DFT results

InAl7N5As2P in No. 6
functional: GGA-PBEsol
cell volume per atom: 14.7 Å³/atom